According to CHGNet 0.3.0 (machine-learned potential), SnGa2Co6Mn3 (No. 164) (ε_[0001] = -2.4%, uniaxial) has a strain energy per atom of 3.167 meV atom⁻¹ and a uniaxial stress (tension positive) of -3.688 GPa.

According to PBE, IrCoSi2 (No. 4) (remark: doubtful: it includes the strain energy of another functional's geometry) has a heat of formation of -0.50 eV atom⁻¹.